First-principles data

According to r2SCAN with HSE06's shift, Te53As31Se16 glass (remark: a learned potential made the glass) has a refractive index at 1550 nm of 4.333.
According to r2SCAN with HSE06's shift, As35Ge34S31 glass (remark: a learned potential made the glass) has a refractive index at 1550 nm of 3.522.
According to r2SCAN with HSE06's shift, Se95As5 glass (remark: a learned potential made the glass) has a refractive index at 1550 nm of 2.645.
At the r2SCAN with HSE06's shift level, S39Ge37Sb24 glass (remark: a learned potential made the glass) shows a refractive index at 1550 nm of 4.237.
At the r2SCAN with HSE06's shift level, Se47Te22Si18Ge13 glass (remark: a learned potential made the glass) shows a refractive index at 1550 nm of 2.754.
According to r2SCAN with HSE06's shift, amorphous Ga28Se72 (remark: a learned potential made the glass) has a refractive index at 1550 nm of 2.648.
At the r2SCAN with HSE06's shift level, amorphous As30Ga5Te65 (remark: a learned potential made the glass) shows a refractive index at 1550 nm of 4.496.
At the r2SCAN with HSE06's shift level, Se71Ge20S9 glass (remark: a learned potential made the glass) shows a refractive index at 1550 nm of 2.439.
At the r2SCAN with HSE06's shift level, amorphous Ge28Sb19Se27Te26 (remark: a learned potential made the glass) shows a refractive index at 1550 nm of 4.239.
At the r2SCAN with HSE06's shift level, Se63Si29Ge8 glass (remark: a learned potential made the glass) shows a refractive index at 1550 nm of 2.217.
At the r2SCAN with HSE06's shift level, Te36Sb32Si32 glass (remark: a learned potential made the glass) shows a refractive index at 1550 nm of 4.363.
At the r2SCAN with HSE06's shift level, Se77S13P10 glass (remark: a learned potential made the glass) shows a refractive index at 1550 nm of 2.522.
According to r2SCAN with HSE06's shift, amorphous As23Se42Te35 (remark: a learned potential made the glass) has a refractive index at 1550 nm of 3.671.
According to r2SCAN with HSE06's shift, amorphous Ge40S34Se26 (remark: a learned potential made the glass) has a refractive index at 1550 nm of 2.599.
At the r2SCAN with HSE06's shift level, amorphous Ge34As21Se45 (remark: a learned potential made the glass) shows a refractive index at 1550 nm of 3.060.
At the r2SCAN with HSE06's shift level, Te77Sb12Ge11 glass (remark: a learned potential made the glass) shows a refractive index at 1550 nm of 4.757.